Computed values

Task: estimate the HSE06 result for Zr3PdNi3Bi4 (No. 6).
Answer: calculated E_gap 0.00 eV

Q: What does PBEsol give for Ti2Co4ZnAl (No. 123)?
A: The calculated E_gap is 0.00 eV.

Task: estimate the r2SCAN result for CdSnO2 (No. 31).
Answer: calculated E_gap 0.47 eV

Task: estimate the HSE06 result for IrAlF6 (No. 148).
Answer: calculated E_gap 4.50 eV

Task: estimate the r2SCAN result for Pb3STe2 (No. 71) (biaxial ε∥ = -1.5%, (010) plane).
Answer: calculated E_gap 0.76 eV

Task: estimate the HSE06 result for Ga2TaSbO8 (No. 65) (at p = 3 GPa).
Answer: calculated E_gap 3.51 eV

Q: What does LDA give for C6H6FNO (No. 4)?
A: The calculated E_gap is 3.20 eV.

Q: What does PBEsol give for MgMnRu4Ga2 (No. 123) (at p = 5 GPa)?
A: The calculated E_gap is 0.00 eV.

Experiment gives unstrained Al2Cu (Al2Cu type, I4/mcm) a band gap of 0 eV (a metal, no gap).
Q: What does HSE06 give for θ-Al2Cu (I4/mcm) (-0.75% uniaxial strain along [100])?
A: The calculated E_gap is 0.00 eV.

Measurements on SiO2 (P3221) find a band gap of 9.0 eV (quartz, approximate).
Q: What does GLLB-SC give for α-quartz SiO2?
A: The calculated E_gap is 9.93 eV.

In experiments on unstrained SiC (21R, R3m), the band gap is 2.86 eV (4.2 K, indirect, exciton gap (exciton binding energy not added)).
Q: What does HSE06 give for 21R-SiC (No. 160) (shear strain of +6.75% between the [1-100] and [0001] directions)?
A: The calculated E_gap is 2.39 eV.

Q: What does HSE06+D3(BJ) give for Nb2Sn3Se10 (No. 12)?
A: The calculated E_gap is 0.29 eV.

Task: estimate the rSCAN result for In5GaAs3Sb3 (No. 25) (+1.5% (100) biaxial strain, out-of-plane dimension fixed).
Answer: calculated E_gap 0.00 eV

Task: estimate the r²SCAN+D4 result for SeO2 (No. 26) (biaxial ε∥ = -0.75%, (100) plane).
Answer: calculated E_gap 4.14 eV

Task: estimate the PBEsol result for RbSnTe2 (No. 140).
Answer: calculated E_gap 0.00 eV

Q: What does r²SCAN+SOC give for In5AlN4Sb2 (No. 156)?
A: The calculated E_gap is 0.00 eV.